With HSE06, we obtain for LiSeAsS in Cm (-0.5% isotropic strain within the (100) plane) an average volume per atom of 20 A^3/atom.

With rev-vdW-DF2, we obtain for ZrWS₃Se in Pm (+3% [001] uniaxial strain) an average volume per atom of 21 A^3/atom.

With HSE06, we obtain for rock-salt NpP an average volume per atom of 23 A^3/atom.

Calculations on SiCl2F3I in Cmce with SevenNet-l3i5+D3(BJ) (machine-learned potential) (remark: doubtful: it relaxed to a cell whose proportions differ from the given one's by over 8%) yield an average volume per atom of 23 A^3/atom.